Simulation summary

Formula	System	Theory	Remark	Mean Born effective charge of Ti [e]	Mean Born effective charge of Hf [e]	Mean Born effective charge of Zr [e]	Mean Born effective charge of O [e]
monoclinic Hf0.5Zr0.5O2 (P21/c) alloyed with Ti at 12.5% of the metal sites	in-plane lattice fixed to the polar phase's (111) plane at -2% biaxial strain, most stable orientation of this phase, one Hf14Zr14Ti4O64 special quasirandom structure	r²SCAN+rVV10	the monoclinic phase is strongly distorted	5.34	5.25	5.34	-2.65